compound  space group  case  functional  remark  result
LiCaGaF6  P312  -  PET-MAD-S 1.6+D3(BJ) (machine-learned potential)  -  formation energy -3.48 eV/atom
AgCu₂O₄  C2/c, monoclinic  substitutional nitrogen on the oxygen site, 1/16 substitution  PBEsol  -  substitution energy 2.86 eV
MgLa₃Ag₄  P4/mmm, tetragonal  neutral magnesium antisite on the lanthanum site (12-fold site), 32 atoms per supercell  r²SCAN+D3(BJ)+SOC  -  electronic density of states near the Fermi level (within about 0.4 eV) 0.832 states/eV per atom
CaTi₂O₄  Cmcm, orthorhombic  substitutional copper on the calcium site, 1/6 substitution  HSE06  -  electronic density of states near the Fermi level (within about 0.4 eV) 0.120 states/eV per atom
Ta16V2N9  C2/m  middle pair  r2SCAN  -  shortest V···V pair distance d_min 4.218 Å
ordered In₀.₇₅Ga₀.₂₅Te₀.₂₅Se₀.₇₅  Pm, monoclinic  -  HSE06+D3(BJ)  doubtful: it includes the strain energy of another functional's geometry  formation energy -0.54 eV/atom
ordered PtSSe₀.₆Te₀.₄  P3m1, trigonal  neutral selenium antisite on the tellurium site (site 2 of 2), 45 atoms per supercell  rVV10  -  electronic density of states near the Fermi level (within about 0.4 eV) 0.304 states/eV per atom
Cu₂ZnSiSSe₃ (010) surface  Cm, monoclinic  15.4 Å thick film  PET-OMat-S (machine-learned potential)  -  surface formation energy 0.43 J m-2